Formula	Case	Method	Remark	V<sub>bi</sub> at D = 0 (top electron barrier minus bottom) [V]
MFM capacitor at V = 0 (film: Pca21 ZrO<sub>2</sub> (111), both electrodes: Ru (0001))	6 cation planes thick, hcp Ru strained to fit the film, abrupt single-domain model, polarization counted from cubic fluorite, with 1/2 O added for each outermost cation at its top interface	LDA on r²SCAN+rVV10 geometries	not checked against measurements; such voltages were far off in lab checks, mostly with the wrong sign	0.30